Task: estimate the r2SCAN result for RuH3 [Pm-3m] (same cell size and shape as FeH3).
Answer: density of states within about 0.2 eV of the Fermi energy 0.233 states/eV per atom, Fermi-surface average of v_F 8.006 10⁵ m/s, stiffness matrix element C11 1111 GPa and stiffness matrix element C44 108.3 GPa